Simulation summary

We ran r2SCAN+D3(BJ) on C12H14N4O6Zn (P-1) (at 1 GPa) and found that its conduction-band effective mass is 1.64 m_e.
We ran PBEsol on yttrium ruthenate pyrochlore (under uniaxial strain of -0.5% in the [001] direction) (remark: doubtful) and found that its cell volume per atom is 11.6 Å^3/atom.